We ran r²SCAN on Hf1 Rh5 Sc2 Si2 (P4/mbm) and found that its reflectivity (450 nm) is 45 %, its reflectivity (550 nm) is 43 %, its reflectivity (633 nm) is 48 % and its reflectivity (650 nm) is 49 %.
We ran r²SCAN+rVV10 on Se1 Sn3 Te3 (P21/m) and found that its bulk modulus B is 38 GPa.